DFT results

The (101) surface of RbCuO (No. 139) (terminated by a half-occupied layer of Rb over O) was studied in r2SCAN, where its empty surface states below conduction bottom equals 0.31 eV and its tensile surface stress averaged over directions equals 0.2 N/m.